According to RPA@PBEsol, the Co-Pt compound CoPt4 in I4/mmm, No. 139 (ISPIN = 1) (remark: doubtful: it includes the strain energy of another functional's geometry) has an E − E(FM start) of 468.2 meV per Co atom.
At the DFT-LDA level, ScCoC in P42/mmc (spins alternating (001) planes) (remark: doubtful: it includes the strain energy of another functional's geometry) shows an E − E(FM start) of -1.47 meV per Co atom.
According to DFT-LDA, CoPtBr6 (cobalt platinum bromide) in C2/m, No. 12 (AFM, alternating (001) planes) (remark: doubtful: it includes the strain energy of another functional's geometry) has an E − E(FM start) of -3.36 meV per Co atom.